Calculated properties

PBE0-D3(BJ)/SMD//B3LYP-D4 gives the aqueous cleavage of the Si-O bond of Si(OH)2-O in the ring Si(OH)2O(Si(OH)2O)3 (a cluster model of SiO2) by water (helped by H3PO4) (with 3 extra explicit water molecules and 1 M etchant, via an associative route) (remark: this method missed its lab check) a relative Gibbs energy of the pre-reactive complex (25 °C, separated reactants as zero) of -30.9 kJ mol⁻¹, a Gibbs free energy of the first transition state (Si-O bond formation) relative to the separated reactants at 25 °C of 51.1 kJ mol⁻¹, a G_rel of the intermediate (adduct, 25 °C, separated reactants as reference) of 22.7 kJ mol⁻¹, a Gibbs energy change from the separated reactants to transition state 2 (Si–O bond scission accompanied by 3 hydrogen transfers) at 25 °C of 55.0 kJ mol⁻¹ and a Gibbs free energy of the product complex relative to the separated reactants at 25 °C of 10.3 kJ mol⁻¹.
LC-ωPBE-D3(BJ)/SMD//B3LYP-D4 predicts that Si–C bond scission by water in the low-k SiOCH cluster model SiF3–CH3 under aqueous conditions (microsolvated by 3 additional waters, in pure water, associative channel) (remark: this method missed its lab check) has a relative Gibbs energy of the pre-reactive complex (25 °C, separated reactants as zero) of 23.5 kJ mol⁻¹, a Gibbs free energy of the first transition state (Si-O bond formation) relative to the separated reactants at 25 °C of 34.9 kJ mol⁻¹, a G_rel of the intermediate (adduct, 25 °C, separated reactants as reference) of 29.8 kJ mol⁻¹, a Gibbs energy at 25 °C of the second activated complex (Si–C bond scission and 2 hydrogen transfers) taking the separated reactants as zero of 149.2 kJ mol⁻¹ and a Gibbs free energy of the product complex relative to the separated reactants at 25 °C of -55.9 kJ mol⁻¹.
ωB97M-V/C-PCM//B3LYP-D4 gives neutral aqueous hydrolysis of Si(GeH3)(OH)2–GeH3 (a cluster mimicking SiGe) at the Si–Ge bond (microsolvated by 3 additional waters, in pure water, associative channel) (remark: this method missed its lab check) a relative Gibbs energy of the pre-reactive complex (25 °C, separated reactants as zero) of 9.4 kJ mol⁻¹, a ΔG for forming the first intermediate, an adduct, from the separate reactants at 25 °C of 77.0 kJ mol⁻¹, a ΔG_TS2 relative to the free reactants (Si-Ge breaking, T = 25 °C) of 81.4 kJ mol⁻¹, a Gibbs energy of the 2nd intermediate with respect to the infinitely separated reactants at 25 °C (bond ruptured, new group attached to the centre) of 60.1 kJ mol⁻¹ and a Gibbs free energy of the product complex relative to the separated reactants at 25 °C of -75.2 kJ mol⁻¹.
LC-ωPBE-D3(BJ)/SMD//B3LYP-D4 predicts that the aqueous cleavage of the Ge-H bond of GeH(GeH3)2-H (a cluster model of germanium) by two HF (extra explicit H2O: 3, etchant: 1 mol/L, preassociated, pathway: direct, no adduct) (remark: this method missed its lab check) has a relative Gibbs energy of the pre-reactive complex (25 °C, separated reactants as zero) of 28.6 kJ mol⁻¹, a free energy barrier measured from the isolated reactants at 25 °C for forming Ge–F and breaking Ge–H with 4 H transfers of 143.2 kJ mol⁻¹ and a Gibbs free energy of the product complex relative to the separated reactants at 25 °C of 27.9 kJ mol⁻¹.
PBE0-D3(BJ)/SMD//B3LYP-D4 gives the aqueous cleavage of the Si-O bond of Si(OSiH3)(OH)2-OSiH3 (a cluster model of SiO2) by NH3 (3 further explicit waters, etchant at 1 mol/L, associative path) (remark: this method missed its lab check) a relative Gibbs energy of the pre-reactive complex (25 °C, separated reactants as zero) of 7.1 kJ mol⁻¹, a Gibbs free energy of the first transition state (Si-N bond formation) relative to the separated reactants at 25 °C of 57.5 kJ mol⁻¹, a ΔG for forming the first intermediate, an adduct, from the separate reactants at 25 °C of 43.8 kJ mol⁻¹, a free energy of the second transition state (formation of the Si–O bond) relative to the isolated reactants at 25 °C of 90.5 kJ mol⁻¹, a Gibbs free energy of the second intermediate (adduct) relative to the separated reactants at 25 °C of 87.0 kJ mol⁻¹ and a Gibbs free energy change at 25 °C from the separated reactants to the third transition state (3 H transfers) of 120.3 kJ mol⁻¹.
LC-ωPBE-D3(BJ)/SMD//B3LYP-D4 predicts that the aqueous cleavage of the Si-O bond of Si(OH)-O at a bridgehead of the cage Si(OSiH2O)3SiH (a cluster model of SiO2) by HF (3 further explicit waters, etchant at 1 mol/L, associative path) (remark: this method missed its lab check) has a relative Gibbs energy of the pre-reactive complex (25 °C, separated reactants as zero) of 27.9 kJ mol⁻¹, a ΔG‡(TS1) vs. separated reactants (Si–F formation + H transfer, 25 °C) of 58.8 kJ mol⁻¹, a G_rel of the intermediate (adduct, 25 °C, separated reactants as reference) of 48.9 kJ mol⁻¹ and a Gibbs free energy of the product complex relative to the separated reactants at 25 °C of 5.2 kJ mol⁻¹.
ωB97M-V/C-PCM//B3LYP-D4 gives the aqueous cleavage of the Si-Si bond of Si(OH)-Si at a corner of a ten-atom cage cut from silicon and capped with H, as on a (111) face (a cluster model of silicon) by water (microsolvated by 3 additional waters, in pure water, associative channel) (remark: this method missed its lab check) a relative Gibbs energy of the pre-reactive complex (25 °C, separated reactants as zero) of 16.5 kJ mol⁻¹, a ΔG for forming the first intermediate, an adduct, from the separate reactants at 25 °C of 96.0 kJ mol⁻¹, a Gibbs energy of the 2nd intermediate with respect to the infinitely separated reactants at 25 °C (bond ruptured, new group attached to the centre) of 113.6 kJ mol⁻¹ and a Gibbs free energy of the product complex relative to the separated reactants at 25 °C of -59.8 kJ mol⁻¹.
ωB97M-V/SMD//B3LYP-D4 predicts that the aqueous cleavage of the Si-O bond of Si(OH)2-O in the ring Si(OH)2O(SiH2O)2 (a cluster model of strained SiO2) by water (helped by H3PO4) (with 3 extra explicit water molecules and 1 M etchant, via an associative route) (remark: this method missed its lab check) has a relative Gibbs energy of the pre-reactive complex (25 °C, separated reactants as zero) of 28.0 kJ mol⁻¹, a Gibbs free energy of the first transition state (Si-O bond formation) relative to the separated reactants at 25 °C of 67.3 kJ mol⁻¹, a ΔG for forming the first intermediate, an adduct, from the separate reactants at 25 °C of 64.9 kJ mol⁻¹, a Gibbs free energy of the second intermediate (adduct) relative to the separated reactants at 25 °C of 71.4 kJ mol⁻¹, a G(TS3, Si-O breaking + H transfer) − G(separated reactants) at 25 °C of 83.0 kJ mol⁻¹ and a Gibbs free energy of the product complex relative to the separated reactants at 25 °C of 14.6 kJ mol⁻¹.